Simulation summary

- monoclinic Ni7Ti2 in C2/m: EAM (force field) volume 12.3 Å³ per atom